Calculated properties

| Formula | System | Theory | Remark | E_seg vs. substitutional solute in bulk CuAl2 (E_seg < 0: segregation favored) [eV] |
|---|---|---|---|---|
| θ-CuAl2 with S substituted on Cu sites at the (112)[1-10] symmetric tilt grain boundary | solute at the most compressed Cu site of the GB, 1 atom per 0.83 nm² | r2SCAN meta-GGA | not checked against measurements; the solute relaxes over 1 Å off that site | 0.06 |